Compound & Space group & Case & Functional & Result \\
\hline
rhombohedral ZnSnBr$_{6}$ & R3 & isolated sheet, number of layers: 2 & PBE+D3(BJ) & average nearest-neighbor distance 2.631 angstrom; thickness d from the bottommost to the topmost atom 9.343 angstrom; mean interlayer distance 6.289 angstrom \\
GeSb2Te4 & R-3m & (10-11) surface, 3.7 Å film & GGA-PBEsol & average nearest-neighbor distance 2.880 angstrom; height difference between the highest and lowest nuclei in the film 3.943 angstrom; separation of the closest pair of atoms 2.834 angstrom \\
MoOS & F-43m & (110) surface, 7.8 Å film & GGA-PBE & average nearest-neighbor distance 2.070 angstrom; height difference between the highest and lowest nuclei in the film 7.740 angstrom; separation of the closest pair of atoms 1.868 angstrom \\
(0001)-oriented rhombohedral W$_{4}$Re surface & R-3m & 13.6 Å thick film & GGA-PBEsol & average nearest-neighbor distance 2.617 angstrom; height difference between the highest and lowest nuclei in the film 12.19 angstrom; separation of the closest pair of atoms 2.495 angstrom \\
Sc5AlN6 & C2/m & (100) surface, 20.1 Å film & GGA-PBE & average nearest-neighbor distance 2.174 angstrom; height difference between the highest and lowest nuclei in the film 17.73 angstrom; separation of the closest pair of atoms 2.101 angstrom \\
BiSb$_{3}$SeS$_{3}$Te$_{2}$ & - & isolated sheet & GGA-PBE & average nearest-neighbor distance 2.721 angstrom; thickness d from the bottommost to the topmost atom 7.278 angstrom; a-axis lattice constant 4.091 angstrom; b-axis lattice constant 7.194 angstrom; Se–neighbour distance averaged over the 3 closest atoms 2.866 angstrom; S–neighbour distance averaged over the 3 closest atoms 2.735 angstrom \\
(1 1 0)-oriented tetragonal Nb$_{2}$Mo$_{3}$ surface & I4/mmm & 9.0 Å thick film & r²SCAN & average nearest-neighbor distance 2.675 angstrom; height difference between the highest and lowest nuclei in the film 6.792 angstrom; separation of the closest pair of atoms 2.621 angstrom \\
(1 1 1)-oriented L12 Fe$_{3}$Pt surface & Pm-3m & 4.3 Å thick film & GGA-PBE & average nearest-neighbor distance 2.609 angstrom; height difference between the highest and lowest nuclei in the film 2.172 angstrom; separation of the closest pair of atoms 2.596 angstrom \\
rutile GeO2 & P42/mnm & (001) surface, 5.8 Å film & r²SCAN & average nearest-neighbor distance 1.791 angstrom; height difference between the highest and lowest nuclei in the film 5.708 angstrom; separation of the closest pair of atoms 1.791 angstrom \\
(0 1 0)-oriented monoclinic Al$_{3}$PAs$_{2}$ surface & Cc & 6.0 Å thick film & GGA-PBEsol & average nearest-neighbor distance 2.378 angstrom; height difference between the highest and lowest nuclei in the film 4.491 angstrom; separation of the closest pair of atoms 2.330 angstrom \\
Au5Ag & - & (100) film, about 14 Å thick ({111} on the underlying cubic axes), with Zn for the outermost Au & GGA-PBE & average nearest-neighbor distance 2.835 angstrom; thickness d from the bottommost to the topmost atom 11.74 angstrom; nearest-neighbour separation between a substitutional atom and the host film 2.783 angstrom \\
(0 1 0)-oriented monoclinic ordered CoSi$_{0.25}$Ge$_{0.75}$ surface & Cm & 5.5 Å thick film & GGA-PBEsol & average nearest-neighbor distance 2.286 angstrom; height difference between the highest and lowest nuclei in the film 4.293 angstrom; separation of the closest pair of atoms 2.193 angstrom \\